Calculations on ZnTiO3 (space group Pnma) with r2SCAN yield an atomic volume of 9.9 A^3/atom.
Calculations on TiRuCoP$_{2}$ (space group I-4m2) (at the lattice parameters of ScRuCoP$_{2}$) with r²SCAN+rVV10 yield a computed energy band gap of 0.00 eV.
With HSE06, we obtain for NaAg$_{2}$ScCl$_{6}$ (space group R-3) (uniaxial strain ∥ [1-100]: -2%) (remark: doubtful: the cell may not be fully relaxed) a computed direct gap E$_{g}$,dir of 4.760 eV and an elastic strain energy of 0.769 meV/atom.
Calculations on MgS (space group P4$_{2}$/mnm) (biaxially strained by +2% in the (110) plane, cell otherwise fixed) with LDA yield a computed direct gap E$_{g}$,dir of 2.958 eV.
With r2SCAN, we obtain for SrPdAg$_{4}$ (space group P-6m2) a D(E) averaged from about 0.2 eV below to about 0.2 eV above E$_{F}$ of 0.274 states/eV per atom.
With HSE06, we obtain for NaAgH3 (space group I4/mmm) a bulk elastic modulus of 39 GPa.
Calculations on Sc$_{2}$GaN$_{3}$ (space group Immm) (under biaxial strain of -1.2% in the (001) plane) with r2SCAN yield an elastic strain energy of 4.959 meV/atom and an avg. in-plane stress (+ = tension) of -5.954 GPa.
With r2SCAN, we obtain for Al$_{4}$AsSb$_{3}$ (space group Amm2) an atomic volume of 27.7 A^3/atom.